Crystal, Symmetry, Case, Method, Remark, Result
Hf3VSe8, R-3m, -, MN15-L, doubtful, density of states within about 0.4 eV of the Fermi level 0.333 states/eV per atom; largest spin moment on one atom 1.790 μB
Mn3IrRhTe8, Cm, at 4 GPa, rMS-RPBEl, -, density of states within about 0.4 eV of the Fermi level 0.579 states/eV per atom; spin polarisation near the Fermi level -1.55 %; largest spin moment on one atom 3.469 μB
BaW7O9, P4/mmm, on the lattice of BaNb7O9, DFT-r2SCAN, -, density of states within about 0.4 eV of the Fermi level 0.578 states/eV per atom
Rh6PdCu, C2/m, "C2/m site ordering, fraction of unlike pairs = 50%", DFT-PBEsol, "doubtful: the average over energy may be far from the value at the Fermi level itself, and can even change the other way", density of states within about 0.4 eV of the Fermi level 1.341 states/eV per atom
TaRh, Pmma, -, v2-sregTM, -, density of states within about 0.4 eV of the Fermi level 0.819 states/eV per atom
nickel disilicide (NiSi2), Pnnm, -, DFT (LDA), -, density of states within about 0.4 eV of the Fermi level 0.311 states/eV per atom
V4MnMo3, P4/mmm, P4/mmm order with 50% unlike pairs, DFT-r2SCAN, -, density of states within about 0.4 eV of the Fermi level 0.679 states/eV per atom; energy relative to the Im-3m order -3.006 meV/atom
MnCu2Zn, P4/mmm, -1% biaxial strain in the (001) plane, DFT-r2SCAN, -, density of states within about 0.4 eV of the Fermi level 0.459 states/eV per atom; largest spin moment on one atom 3.708 μB
ZrPtSb, Pnma, -, DFT-PBEsol, -, density of states within about 0.4 eV of the Fermi level 0.581 states/eV per atom
AgFe4MnSe8, F-43m, -, SCAN+rVV10, not the ground state, density of states within about 0.4 eV of the Fermi level 0.628 states/eV per atom; spin polarisation near the Fermi level 17.30 %; largest spin moment on one atom 4.227 μB
V11Co, Immm, -1.2% strain applied along the [001] axis, DFT-r2SCAN, -, "density of states within about 0.4 eV of the Fermi level 1.221 states/eV per atom; energy relative to the unstrained cell 0.456 meV/atom; uniaxial stress, positive in tension -1.192 GPa"
NbMoWPt2Si6, P1, "P1 site ordering, fraction of unlike pairs = 100%", HSEsol, "doubtful: the average over energy may be far from the value at the Fermi level itself, and can even change the other way", density of states within about 0.4 eV of the Fermi level 0.354 states/eV per atom
tungsten diselenide (WSe2), Pmn21, at 8 GPa, GFN1-xTB (tight binding), -, density of states within about 0.4 eV of the Fermi level 0.288 states/eV per atom; enthalpy relative to the P-6m2 structure -96.27 meV/atom
Ta3WTi2C6, P-3m1, -, MS1, -, density of states within about 0.4 eV of the Fermi level 0.312 states/eV per atom
CaLaY2Te4, Imma, Imma order with 46% unlike pairs, DFT-HSE06, -, density of states within about 0.4 eV of the Fermi level 0.445 states/eV per atom
InSnCu2, P-6m2, -, DFT-PBEsol, -, density of states within about 0.4 eV of the Fermi level 0.337 states/eV per atom